Task: estimate the DFT (LDA) result for HfTe2 (P-3m1).
Answer: volume per atom 27.4 Å3/atom

Task: estimate the DFT-PBE result for LaRhGe3 (I4mm) (+1% biaxial strain in the (001) plane).
Answer: volume per atom 20.5 Å3/atom